1. MgLu$_{2}$Al (Fm$\bar{3}$m, No. 225): MACE-MPA-0 (machine-learned potential) G$_{Hill}$ 34.91 GPa, isotropic Young's modulus in the Voigt–Reuss–Hill (VRH) scheme 87.07 GPa, C11 80.38 GPa, C12 45.85 GPa, C44 55.74 GPa, Poisson's ratio from the Hill-averaged bulk and shear moduli 0.247
2. NiAs-type CrTe (P6$_{3}$/mmc, No. 194), +2.4% (11$\bar{2}$0) biaxial strain: PBEsol calculated electronic band gap 0.0 eV; vs experiment: unstrained CrTe (B8_1 (NiAs type), P63/mmc): band gap = 0 eV (metallic, no gap)